First-principles data

Compound	Space group	Case	Functional	Remark	Result
trigonal Ba1 Ge4 O9	P321	holes	r2SCAN with spin–orbit coupling	-	S (900 K, doping 1e+18 cm⁻³) 838 uV/K; S (900 K, doping 1e+19 cm⁻³) 640 uV/K; S (900 K, doping 1e+20 cm⁻³) 441 uV/K; S (900 K, doping 1e+21 cm⁻³) 241 uV/K
hexagonal Au1 La3 S7 Sn1	P63	-	r2SCAN meta-GGA	-	effective e_33 along the optimum direction 0.97 C m⁻²; maximum d_33 over all directions 22.7 pC/N; highest piezoelectric d constant for shear deformation 26.0 pC/N; absolute value of the hydrostatic piezoelectric modulus d_h 3.0 pC/N; maximum longitudinal piezoelectric voltage coefficient g_33* 117 mV m/N; maximum k_t² 6.4 %
trigonal Mg2 Sb2 Sr1	P-3m1	electrons	r2SCAN with spin–orbit coupling	-	peak τ-scaled power factor σS²/τ at 300 K 16 ×10¹⁰ W/(m K² s); peak τ-scaled power factor σS²/τ at 600 K 43 ×10¹⁰ W/(m K² s); peak τ-scaled power factor σS²/τ at 900 K 71 ×10¹⁰ W/(m K² s)
CsCN5	P21/c	-	r2SCAN meta-GGA	-	vibrational free energy at 50 K 117 meV per atom; vibrational free energy at 100 K 114 meV per atom; vibrational free energy at 200 K 101 meV per atom; vibrational free energy at 298 K 82 meV per atom; vibrational free energy at 600 K -1 meV per atom; vibrational free energy at 1000 K -158 meV per atom
monoclinic B2 O4 V1	C2/c	300 K	r2SCAN+U	-	ω at 50% κ_ph accumulation (100 nm grains) 184 1/cm; ω at 90% κ_ph accumulation (100 nm grains) 429 1/cm
tetragonal Co5 Ga4 Mn1	P4/mmm	-	r2SCAN meta-GGA	-	average self-force constant of Mn 190 N/m; average self-force constant of Co 153 N/m; average self-force constant of Ga 162 N/m
Zn3Ga2Te6	C2	-	r2SCAN+rVV10	-	atomic volume 29.3 Å3/atom
trigonal Mo3 S4 Se2	P3m1	-	r2SCAN meta-GGA	signs depend on the cell's orientation	SHG coefficient d33 -8.39 pm/V; SHG coefficient d31 3.60 pm/V; SHG coefficient d22 2.46 pm/V
monoclinic Ca1 Sc2 Se4	P2/m	300 K	r2SCAN+rVV10	-	lattice thermal conductivity (k_L) 5.9 W/m-K; lattice thermal conductivity κ_l in the absence of isotopic disorder 6.1 W/m-K; lattice thermal conductivity of a polycrystal with 100 nm grains 4.3 W/m-K; thermal diffusivity due to phonons 3.8 mm²/s; constant-volume heat capacity 1.56 MJ/(m³ K); specific-heat-weighted anharmonic phonon linewidth in percent of frequency 1.3
orthorhombic Cd4 S1 Te3	Pmm2	electrons	HSE06 with spin–orbit coupling	-	peak τ-scaled power factor σS²/τ at 300 K 1.3 ×10¹⁰ W/(m K² s); peak τ-scaled power factor σS²/τ at 600 K 3.6 ×10¹⁰ W/(m K² s); peak τ-scaled power factor σS²/τ at 900 K 6.4 ×10¹⁰ W/(m K² s)
tetragonal O4 Ti1 Zn2	P4322	-	r2SCAN meta-GGA	-	phonon cut-off frequency ν_max 721 1/cm; frequency of the highest longitudinal optical (LO) mode at the Γ point 721 1/cm; phonon band center 340 1/cm; Debye characteristic temperature from the first moment of the phonon spectrum 653 K; widest gap in the phonon density of states 10 1/cm; zero-point energy correction 63.3 meV per atom
thortveitite-type Mg2As2O7	C2/m	holes	HSE06 with spin–orbit coupling	-	S (300 K, doping 1e+18 cm⁻³) 626 uV/K; S (300 K, doping 1e+19 cm⁻³) 430 uV/K; S (300 K, doping 1e+20 cm⁻³) 245 uV/K; S (300 K, doping 1e+21 cm⁻³) 112 uV/K
Tl2WCl6	I4/mmm	-	r2SCAN+U+rVV10	has imaginary modes; without LO-TO splitting	highest Γ-point phonon frequency 357 1/cm
monoclinic SiAs	C2/m	-	r2SCAN+rVV10	-	root-mean-square displacement of Si along one axis at 298 K 0.098 angstrom; root-mean-square displacement of As along one axis at 298 K 0.100 angstrom
D022 TiAl3	I4/mmm	-	r2SCAN meta-GGA	-	average self-force constant of Ti 189 N/m; average self-force constant of Al 124 N/m
orthorhombic Hf1 Pd1 Si1	Pnma	electrons	HSE06 with spin–orbit coupling	-	S (300 K, doping 1e+18 cm⁻³) 2 uV/K; S (300 K, doping 1e+19 cm⁻³) 1 uV/K; S (300 K, doping 1e+20 cm⁻³) -16 uV/K; S (300 K, doping 1e+21 cm⁻³) -19 uV/K
tetragonal B2 Nb3 Ru5	P4/mbm	-	r2SCAN meta-GGA	-	ω_p 2.7 eV; Fermi velocity v_F (rms) 0.43 ×10⁶ m/s; Allen–Dynes logarithmically averaged phonon energy 14 meV; coupling-weighted RMS phonon energy 18 meV; Eliashberg function moment 2∫ω α²F(ω) dω 160 meV²; λ-weighted median phonon energy 12 meV
triclinic Al1 N7 O2 Si5 Sr1	P1	-	r2SCAN meta-GGA	signs depend on the cell's orientation	electronic part of the linear electro-optic coefficient r22 0.42 pm/V; electronic part of the linear electro-optic coefficient r11 0.04 pm/V; electronic part of the linear electro-optic coefficient r12 -0.30 pm/V; electronic part of the linear electro-optic coefficient r23 0.23 pm/V; electronic part of the linear electro-optic coefficient r62 0.25 pm/V; electronic part of the linear electro-optic coefficient r33 -0.05 pm/V
triclinic Mg(H2PO4)2·4H2O	P-1	electrons	r2SCAN with spin–orbit coupling	-	S (900 K, doping 1e+18 cm⁻³) -549 uV/K; S (900 K, doping 1e+19 cm⁻³) -352 uV/K; S (900 K, doping 1e+20 cm⁻³) -168 uV/K
monoclinic Ag1 F5 Ge1	C2/c	holes	r2SCAN with spin–orbit coupling	The holes are so heavy that they may hop rather than move in bands, which the calculation assumes	S (300 K, doping 1e+18 cm⁻³) 865 uV/K; S (300 K, doping 1e+19 cm⁻³) 667 uV/K; S (300 K, doping 1e+20 cm⁻³) 468 uV/K; S (300 K, doping 1e+21 cm⁻³) 268 uV/K
stannite Cu2ZnGeS4	I-42m	-	r2SCAN meta-GGA	-	average phonon frequency of the Cu atoms 121 1/cm; average phonon frequency of the Zn atoms 142 1/cm; average phonon frequency of the Ge atoms 202 1/cm; average phonon frequency of the S atoms 278 1/cm
tetragonal Au2 Si2 Sm1	I4/mmm	-	r2SCAN meta-GGA	-	dimensionless electron–phonon coupling (EPC) strength λ 0.36; proportion of the total e-ph coupling strength λ carried by the three lowest-lying branches 26 %; superconducting transition temperature neglecting 4f magnetic moments 0.00 K; T_c (anisotropic gap, no 4f moments) 0.00 K; electronic specific heat coefficient γ including electron-phonon enhancement 3.8 mJ/(K² mol of formula units); N(E_F) for both spins 0.24 per eV per atom
monoclinic Bi4 La2 O9	C2	holes	HSE06 with spin–orbit coupling	-	S (600 K, doping 1e+18 cm⁻³) 691 uV/K; S (600 K, doping 1e+19 cm⁻³) 492 uV/K; S (600 K, doping 1e+20 cm⁻³) 293 uV/K; S (600 K, doping 1e+21 cm⁻³) 91 uV/K
orthorhombic Au1 Na2 Sb1	Cmcm	-	r2SCAN+rVV10	-	vibrational free energy at 50 K 19 meV per atom; vibrational free energy at 100 K 12 meV per atom; vibrational free energy at 200 K -17 meV per atom; vibrational free energy at 298 K -58 meV per atom; vibrational free energy at 600 K -227 meV per atom; vibrational free energy at 1000 K -511 meV per atom
orthorhombic Mo1 O5 U1	Pcca	600 K	r2SCAN+U	-	lattice thermal conductivity (k_L) 3.7 W/m-K; lattice thermal conductivity κ_l in the absence of isotopic disorder 3.8 W/m-K; lattice thermal conductivity of a polycrystal with 100 nm grains 3.1 W/m-K; thermal diffusivity due to phonons 1.4 mm²/s; constant-volume heat capacity 2.75 MJ/(m³ K); specific-heat-weighted anharmonic phonon linewidth in percent of frequency 4.6
MgCdS2	P3m1	-	HSE06 hybrid DFT	-	ion-clamped dielectric constant 4.37; optical index n 2.09; double refraction 0.011; below-bandgap Fresnel reflectance 0.125; electronic dipole polarizability 12.1 Å³ per formula unit
monoclinic As1 S2	P21	600 K	r2SCAN+rVV10	-	lattice thermal conductivity (k_L) 0.89 W/m-K; lattice thermal conductivity κ_l in the absence of isotopic disorder 0.89 W/m-K; lattice thermal conductivity of a polycrystal with 100 nm grains 0.77 W/m-K; thermal diffusivity due to phonons 0.50 mm²/s; constant-volume heat capacity 1.77 MJ/(m³ K); specific-heat-weighted anharmonic phonon linewidth in percent of frequency 4.4
Ag3Sn2Ge3P6	I-43m	-	r2SCAN meta-GGA	signs depend on the cell's orientation	e14 coefficient 0.00 C m⁻²
PtS	P42/mmc	-	r2SCAN meta-GGA	-	low-frequency dielectric constant 13.7
triclinic Ba2 Cr1 N3	P-1	-	r2SCAN meta-GGA	-	atomic volume 18.0 Å3/atom
rhombohedral BS	-	600 K	r2SCAN+rVV10	-	median MFP of heat-carrying phonons 100 nm; median phonon group velocity (heat-carrying modes) 5.5 km/s; median phonon lifetime (heat-carrying modes) 16 ps
monoclinic Al2 Cl8 Eu1	P2/c	-	r2SCAN+rVV10	-	net magnetization 0.64 μ_B/atom